First-principles data

DFT (r2SCAN) gives Ca5BaO6 [C2/m] ((001) plane strained biaxially by +3%) (remark: doubtful) a hole mass (harmonic mean over directions) of 0.997 m_e.